Calculated properties

| Crystal | Space group | System | Functional | Remark | Result |
|---|---|---|---|---|---|
| CeAu2Ga2 | I4/mmm | - | LDA | doubtful | density of states within about 0.2 eV of the Fermi level 2.108 states/eV per atom; largest spin moment on one atom 0.607 μB |
| A15 Zr3Au | - | - | HSE12s | - | density of states within about 0.2 eV of the Fermi level 0.656 states/eV per atom |
| Nb3CrN4 | R-3m | in the Hf3CrN4 lattice | r2SCAN | doubtful | density of states within about 0.2 eV of the Fermi level 0.438 states/eV per atom; largest spin moment on one atom 2.877 μB |
| CoNi3Se4 | P-43m | -1.5% biaxial strain in the (110) plane, other dimensions held | mBEEF | - | density of states within about 0.2 eV of the Fermi level 0.632 states/eV per atom; spin polarisation near the Fermi level 40.92 %; largest spin moment on one atom 1.445 μB |
| CoNi2Si2 | I4/mmm | - | PBEsol+SOC | - | density of states within about 0.2 eV of the Fermi level 0.768 states/eV per atom; largest spin moment on one atom 0.906 μB; largest orbital moment on one atom, in size 0.057 μB |
| Co2S | Cmcm | shear strain of +3% between the [001] and [100] directions | r2SCAN+D3(BJ) | - | density of states within about 0.2 eV of the Fermi level 0.861 states/eV per atom; energy relative to the unstrained cell 4.971 meV/atom; shear stress 3.879 GPa |
| Nb4TaC5 | I4/m | in the Hf4TaC5 lattice | AM05 | - | density of states within about 0.2 eV of the Fermi level 0.402 states/eV per atom |
| FeCo8 | I4/mmm | +1% [110] uniaxial strain | HSE06 | - | density of states within about 0.2 eV of the Fermi level 0.268 states/eV per atom; spin polarisation near the Fermi level -28.21 %; largest spin moment on one atom 3.271 μB |
| Ru2CoNiAl4 | P4/mmm | - | PBEsol | - | density of states within about 0.2 eV of the Fermi level 0.506 states/eV per atom |
| RhCo4Ni | P3m1 | - | r2SCAN | - | density of states within about 0.2 eV of the Fermi level 0.806 states/eV per atom; spin polarisation near the Fermi level -64.34 %; largest spin moment on one atom 2.049 μB |
| Pt4Se | P-421c | - | LDA | doubtful: the average over energy may be far from the value at the Fermi level itself, and can even change the other way | density of states within about 0.2 eV of the Fermi level 0.558 states/eV per atom |
| epsilon1-tricopper germanide | Pmmn | +2% biaxial strain parallel to (001), zero out-of-plane strain | LDA | - | density of states within about 0.2 eV of the Fermi level 0.268 states/eV per atom |